DFT results

crystal, space group, system, functional, remark, a_iso(²⁷Al) [MHz], ²⁷Al anisotropic hyperfine constant b (A∥ = a + 2b) [MHz]
alpha-alumina, "R-3c, #167", "native O interstitial, charge -1, spin 1/2, about C2 symmetry, nucleus: Al with 6 O at 1.82 to 2.02 Å, 3.95 Å from the atom with the most spin, mean of 2 alike", PBEsol on HSE06 geometries, this charge is never the stable one; the isotropic part lacks core polarization, 13.2, 1.29
wurtzite aluminum nitride, "P63mc, #186", "C in an interstitial position, charge 0, spin 1, about Cs symmetry, nucleus: Al with 4 N at 1.87 to 1.90 Å, 4.59 Å from the atom with the most spin, mean of 2 alike", PBEsol on HSE06 geometries, the ground state is unsure; the isotropic part lacks core polarization, 6.76, 0.51